Calculated properties

DFT-r2SCAN run on CaAg2 [P6/mmm] finished: interband ε_2 at 3 eV = 3.0, interband ε_2 at 5 eV = 4.1
DFT-r2SCAN run on MgRhIrZn [F-43m] finished: interband ε_2 at 3 eV = 11, interband ε_2 at 5 eV = 6.5